Formula	Symmetry	Theory	Remark	Result
KMg4Sr	F-43m	LDA	-	E_form 0.0 eV per atom
RbNaO	R-3m	PBEsol	doubtful: it relaxed to a cell whose proportions differ from the given one's by over 8%	bulk modulus B 7 GPa
Pd2VZn	P4/mmm	mBEEF	-	E_form -0.4 eV per atom
WO2	Fm-3m	HSE06	-	lowest zone-centre optic mode frequency (negative when imaginary) -450.1 1/cm